formula; method; remark; thermochemical reaction threshold ΔE(0 K) [eV]
gas-phase dissociative ionization e⁻ + GeMeI → GeMe⁺ + I + 2 e⁻; PBE0-D3(BJ)//ωB97X-D3(BJ); not checked against measurements; 9.97